Computed values

gas-phase oxidative addition MoCp2 + H2O → MoHCp2(OH) / ωB97M-V//ωB97X-D3(BJ) (remark: this method missed its lab check on activation energies) / activation enthalpy at 298 K (from separated reactants, triplet path): 153.4 kJ/mol
the gas-phase reaction In(NEtMe)3 + NH3 → In(NH2)(NEtMe)2 + HNEtMe / PBE0-D3(BJ) (remark: not checked against measurements; the saddle lies below the separated products; the reactants first form a complex; the barrier from the reactants' complex may be much higher) / activation enthalpy at 298 K (one step, from separated reactants): -38.5 kJ/mol / activation entropy at 298 K and 1 bar (one step, from separated reactants): -162 J/(mol K)
gas-phase reaction AsH2(NCO) → AsH + HNCO / CCSD(T)//PBE0-D3(BJ) (remark: not checked against measurements; the products need a change of spin) / activation enthalpy at 298 K (one step): 215.6 kJ/mol
gas-phase reaction TiI4 + H2O → TiI3(OH) + HI / ωB97M-V//PBE0-D3(BJ) (remark: not checked against measurements; the barrier from the reactants' complex may be much higher) / activation enthalpy at 298 K (one step, from separated reactants): 42.1 kJ/mol / Gibbs energy of activation at 298 K and 1 bar (one step, from separated reactants): 78 kJ/mol / Gibbs energy of activation at 500 K and 1 bar (one step, from separated reactants): 104 kJ/mol / Gibbs energy of activation at 700 K and 1 bar (one step, from separated reactants): 130 kJ/mol
bimolecular oxidative-addition reaction between PtCl₂(CO)₂(g) and HCl(g) producing PtHCl₃(CO)₂(g) / r2SCAN-D4//ωB97X-D3(BJ) (remark: the same calculation in ωB97M-V missed its lab check on activation energies) / activation enthalpy at 298 K (from separated reactants, singlet path): 190.8 kJ/mol
gas-phase reaction CH3CH2OH + Si(CH3)(OSiH3)3 → CH4 + Si(OSiH3)3(OCH2CH3), second reactant: a molecular model of a methyl; surface modeled: a low-k organosilicate / r2SCAN-D4//ωB97X-D3(BJ) (remark: not checked against measurements) / activation enthalpy at 298 K (from separated reactants, singlet path): 144.3 kJ/mol
gas-phase reaction Ti(vinyl)(NMe2)3 → TiH(NMe2)3 + C2H2 / r2SCAN-D4//PBE0-D3(BJ) (remark: not checked against measurements) / activation enthalpy at 298 K (one step): 200.8 kJ/mol
gas-phase reaction NbMe5 + NH3 → NbMe4(NH2) + CH4 / PBE0-D3(BJ) (remark: not checked against measurements; the barrier from the reactants' complex may be much higher) / activation enthalpy at 298 K (one step, from separated reactants): 37.7 kJ/mol / activation entropy at 298 K and 1 bar (one step, from separated reactants): -169 J/(mol K)
gas-phase reaction GaMe2(iBu) → GaHMe2 + Me2C=CH2 / ωB97M(2)//PBE0-D3(BJ) (remark: the same calculation in ωB97M-V missed its lab check) / activation enthalpy at 298 K (one step): 126.1 kJ/mol
gas-phase reaction Ge(OiPr)4 + NH3 → Ge(NH2)(OiPr)3 + iPrOH / PBE0-D3(BJ) (remark: not checked against measurements; the barrier from the reactants' complex may be much higher) / activation enthalpy at 298 K (one step, from separated reactants): 64.5 kJ/mol / activation entropy at 298 K and 1 bar (one step, from separated reactants): -166 J/(mol K)
the gas-phase reaction ZrCl3(NHiPr) → ZrHCl3 + HN=CMe2 / ωB97M(2)//PBE0-D3(BJ) (remark: not checked against measurements; the saddle lies below the separated products) / activation enthalpy at 298 K (one step): 151.3 kJ/mol
gas-phase reaction SnH3Et → SnH4 + C2H4 / ωB97M-V//PBE0-D3(BJ) (remark: not checked against measurements) / activation enthalpy at 298 K (one step): 350.7 kJ/mol / Gibbs energy of activation at 298 K and 1 bar (one step): 352 kJ/mol / Gibbs energy of activation at 500 K and 1 bar (one step): 353 kJ/mol / Gibbs energy of activation at 700 K and 1 bar (one step): 354 kJ/mol
abstraction SiH₄(g) + O(g) → SiH₃(g) + OH(g) / CCSD(T)//ωB97X-D3(BJ) (remark: the same calculation in ωB97M-V missed its lab check on activation energies; a structure keeps a stray imaginary mode) / activation enthalpy at 298 K (from separated reactants, triplet path): 17.2 kJ/mol
gas-phase formation of SiH₂ClN(CH₃)₂ and HCl from SiH₂Cl₂ and HN(CH₃)₂ by protonolysis / PBE0-D3(BJ)//ωB97X-D3(BJ) (remark: the same calculation in ωB97M-V missed its lab check on activation energies; the saddle lies below the separated products) / activation enthalpy at 298 K (from separated reactants, singlet path): -6.2 kJ/mol
gas-phase conversion of Zn(CH₃)₂ to Zn(SiH₃)(CH₃) via silylation by SiH₄ with release of CH₄ / r2SCAN-D4//ωB97X-D3(BJ) (remark: not checked against measurements) / activation enthalpy at 298 K (from separated reactants, singlet path): 152.8 kJ/mol
gas-phase reaction GeMe3(OiPr) → GeHMe3 + Me2CO / PBE0-D3(BJ) (remark: not checked against measurements) / activation enthalpy at 298 K (one step): 237.8 kJ/mol / activation entropy at 298 K and 1 bar (one step): -14 J/(mol K)
gas-phase formation of NbBr₄I and HBr from NbBr₅ and HI by protonolysis / CCSD(T)//ωB97X-D3(BJ) (remark: the same calculation in ωB97M-V missed its lab check on activation energies; its basis overbinds saddles with such heavy atoms, so the barrier is probably too low) / activation enthalpy at 298 K (from separated reactants, singlet path): 14.9 kJ/mol
the gas-phase reaction Ni(EtCp)2 + HF → Ni(EtCp)F + EtCpH / ωB97M(2)//PBE0-D3(BJ) (remark: not checked against measurements; the saddle lies below the separated products; far from the other functionals; the barrier from the reactants' complex may be much higher) / activation enthalpy at 298 K (one step, from separated reactants): 90.7 kJ/mol
gas-phase reaction Zn(OEt)2 + HF → ZnF(OEt) + EtOH / ωB97M-V//PBE0-D3(BJ) (remark: not checked against measurements; the saddle lies below the separated products; the reactants first form a complex; the barrier from the reactants' complex may be much higher) / activation enthalpy at 298 K (one step, from separated reactants): -50.0 kJ/mol / Gibbs energy of activation at 298 K and 1 bar (one step, from separated reactants): -6 kJ/mol / Gibbs energy of activation at 500 K and 1 bar (one step, from separated reactants): 25 kJ/mol / Gibbs energy of activation at 700 K and 1 bar (one step, from separated reactants): 56 kJ/mol
gas-phase reaction WOF4 + SiH4 → W(O)HF3 + SiH3F / CCSD(T)//PBE0-D3(BJ) (remark: not checked against measurements) / activation enthalpy at 298 K (one step, from separated reactants): 97.6 kJ/mol
gas-phase reaction Al(CH3CH(CH2)CH3)2Br → Al(CH3CH(CH2)CH3)(CH3)Br + CH3CHCH2 / CCSD(T)//PBE0-D3(BJ) (remark: the same calculation in ωB97M-V missed its lab check on main-group barriers) / activation enthalpy at 298 K (one step): 152.8 kJ/mol
bimolecular oxidative-addition reaction between Pt(CH₃)₂(CO)(g) and Si₂H₆(g) producing Pt(SiH₃)₂(CH₃)₂(CO)(g) / CCSD(T)//ωB97X-D3(BJ) (remark: the same calculation in ωB97M-V missed its lab check on activation energies; its basis overbinds saddles with such heavy atoms, so the barrier is probably too low) / activation enthalpy at 298 K (from separated reactants, singlet path): -49.4 kJ/mol
the gas-phase reaction HfCp2Cl2 + Si(OH)(NH2)3 → Hf(OSi(NH2)3)Cp2Cl + HCl, second reactant: a molecular model of a silanol on nitride; surface modeled: silicon nitride / ωB97M-V//ωB97X-D3(BJ) (remark: not checked against measurements; the saddle lies below the separated products) / activation enthalpy at 298 K (from separated reactants, singlet path): -8.7 kJ/mol
gas-phase protolysis NiCp2 + HCl → NiCpCl + CpH / r2SCAN-D4//ωB97X-D3(BJ) (remark: the same calculation in ωB97M-V missed its lab check on activation energies; part of the path wasn't followed, so the barrier may be higher) / activation enthalpy at 298 K (from separated reactants, triplet path): 31.9 kJ/mol
gas-phase ligand-exchange reaction BBr₃ + Zn(C₂H₅)₂ → BBr₂CH₂CH₃ + Zn(C₂H₅)Br / PW6B95-D3(BJ)//ωB97X-D3(BJ) (remark: not checked against measurements) / activation enthalpy at 298 K (from separated reactants, singlet path): 1.8 kJ/mol
gas-phase reaction SiH3CH3 → CH4 + SiH2 / ωB97M(2)//PBE0-D3(BJ) (remark: the same calculation in ωB97M-V missed its lab check on main-group barriers) / activation enthalpy at 298 K (one step): 307.2 kJ/mol
gas-phase conversion of MoOCl₃ to MoO(SiH₃)Cl₂ via silylation by Si₂H₆ with release of SiH₃Cl / PBE0-D3(BJ)//ωB97X-D3(BJ) (remark: not checked against measurements) / activation enthalpy at 298 K (from separated reactants, doublet path): 74.3 kJ/mol
gas-phase ligand-exchange reaction Si(CH₃)₄ + AlH₃ → SiH(CH₃)₃ + AlH₂(CH₃) / ωB97M-V//ωB97X-D3(BJ) (remark: not checked against measurements) / activation enthalpy at 298 K (from separated reactants, singlet path): 90.0 kJ/mol
gas-phase reaction MoHCl3(thf)2 → MoCl2(thf)2 + HCl, thf: tetrahydrofuran / ωB97M-V//PBE0-D3(BJ) (remark: not checked against measurements; the products need a change of spin) / activation enthalpy at 298 K (one step): 175.6 kJ/mol / Gibbs energy of activation at 298 K and 1 bar (one step): 168 kJ/mol / Gibbs energy of activation at 500 K and 1 bar (one step): 165 kJ/mol / Gibbs energy of activation at 700 K and 1 bar (one step): 163 kJ/mol
the gas-phase reaction HfCp2Cl2 + SiH3OH → Hf(OSiH3)Cp2Cl + HCl, second reactant: a molecular model of a lone silanol, in its smallest model; surface modeled: silica / r2SCAN-D4//ωB97X-D3(BJ) (remark: not checked against measurements; the saddle lies below the separated products) / activation enthalpy at 298 K (from separated reactants, singlet path): -0.9 kJ/mol
gas-phase formation of Rh(HCOO)(CO)₂ and HCl from RhCl(CO)₂ and HCOOH by protonolysis / r2SCAN-D4//ωB97X-D3(BJ) (remark: the same calculation in ωB97M-V missed its lab check on activation energies; the saddle lies below the separated products) / activation enthalpy at 298 K (from separated reactants, singlet path): -41.9 kJ/mol
the gas-phase reaction MoH2Cp2 + SiH3OH → MoH(OSiH3)Cp2 + H2, second reactant: a molecular model of a lone silanol, in its smallest model; surface modeled: silica / ωB97M-V//ωB97X-D3(BJ) (remark: not checked against measurements) / activation enthalpy at 298 K (from separated reactants, singlet path): 179.7 kJ/mol